Simulation summary

MgHgO₂ in R3̄m, #166
functional: DFT (PBEsol)
formation enthalpy: -1.6 eV/atom

Co₂PdSi₂ in P4/mbm, #127
functional: PBEsol+DMFT
largest lasting magnetic moment of any d shell in the paramagnetic regime: 0.115 μ_B
maximum equal-time d-shell moment: 1.326 μ_B
quasiparticle mass renormalisation: 1.285

YPdP in P6₃/mmc, #194
functional: hybrid DFT (HSE06)
min. optical phonon freq. at Γ (imag. as negative): 46.40 cm⁻¹

Au₂AgPdIn₂ in C2, #5
functional: MACE-MPA-0 (machine-learned potential)
remark: doubtful: the cells may differ in a second way, such as a distortion that only some of them made, so their differences needn't come from the stated change
formation enthalpy: -0.2 eV/atom

LiHg2BSe4 in I-4, -1.5% biaxial strain in the (001) plane
functional: hybrid DFT (HSE06)
computed bandgap: 1.7 eV

Zr₆Ti₄AgAu in I4/mmm, #139
functional: DFT (PBEsol)
C33: 139.7 GPa
C44: 64.32 GPa
νH: 0.340
longitudinal wave velocity of the polycrystalline aggregate: 4.716 km/s
polycrystalline transverse sound velocity: 2.321 km/s
θD from elastic constants: 288.8 K

CaZn₄O₅ in C2/m, #12
functional: DFT (PBEsol)
static k value: 46

Nb₄VCrC₂N₄ in Cm, #8, +3% biaxial strain in the (100) plane, other dimensions held
functional: hybrid DFT (HSE06)
computed bandgap: 0.0 eV

CsRbTe in F4̄3m, #216
functional: hybrid DFT (HSE06)
conduction-band effective mass: 0.32 mₑ

SiSn in P-4m2
functional: PET-OMAD-S (machine-learned potential)
directionally averaged lattice thermal conductivity κL at room temperature: 9.247 W m-1 K-1
lattice thermal conductivity κ⊥ (normal to c) at room temperature: 11.33 W m-1 K-1
phonon thermal conductivity along the c-axis at room temperature: 5.085 W m-1 K-1
isotopically pure lattice thermal conductivity κ_pure at room temperature, averaged over x, y and z: 9.759 W m-1 K-1

MgHfZnGa in Pmmm, #47
functional: hybrid DFT (HSE06)
formation enthalpy: -0.3 eV/atom

ZnCrF₆ in R3̄, #148, +2.4% uniaxial strain along [0001]
functional: DFT (PBEsol)
largest on-site spin moment: 1.714 μ_B
strain energy per atom: 1.439 meV atom⁻¹
applied uniaxial stress (σ > 0 for tension): 1.642 GPa

M-type LuTaO4 in C2/c, -0.8% biaxial strain in the (001) plane
functional: PET-MAD-S 1.6 (machine-learned potential)
strain energy per atom: 1.316 meV atom⁻¹
average of the two in-plane principal stresses (tension taken as positive): -2.243 GPa

InGaBi₂S₂ in Cm, #8, +2.25% shear strain between [001] and [010]
functional: r2SCAN+D3(BJ)
remark: without LO-TO splitting
highest optical phonon frequency at Γ: 293 cm⁻¹

MgPb₄Te₄Se in C2/m, #12
functional: PET-OMAD-S (machine-learned potential)
average volume per atom: 31 Å3/atom

Y₆InGa₂P₃ in C2/m, #12
functional: DFT (PBEsol)
calculated density: 5.077 g/cm³
nearest-neighbor distance averaged over all atoms: 2.807 Å
cell length a: 6.700 Å
b: 11.58 Å
cell parameter along the c axis: 7.750 Å
lattice angle β of the conventional cell: 106.7 °

SnGe₄Se₄Te in R3m, #160, +1.5% biaxial strain in the (0001) plane
functional: DFT (LDA)
average volume per atom: 24 Å3/atom

Nb₃PtN in Pmmm, #47
functional: hybrid DFT (HSE06)
average volume per atom: 15 Å3/atom

CoNiCuGa₂ in P3m1, #156
functional: HSE12s+SOC
remark: doubtful: the cell isn't fully relaxed
average volume per atom: 14 Å3/atom

InAl₃N₄ in Amm2, #38, -0.8% uniaxial strain along [100]
functional: r2SCAN+D4
computed bandgap: 2.4 eV

Sr₂SiO₄ (strontium orthosilicate) in I4/mmm, #139, on the lattice of Ca2SiO4
functional: RS-DDH
computed bandgap: 6.5 eV

HgCN2 in R-3m
functional: PET-OMAD-S (machine-learned potential)
remark: without LO-TO splitting
highest optical phonon frequency at Γ: 1969 cm⁻¹

ZnAl2S4 in P-42m
functional: TASK
computed lowest direct band-gap energy E_dir: 4.403 eV

KNO2 in Cm
functional: DD-PBE0
computed lowest direct band-gap energy E_dir: 7.900 eV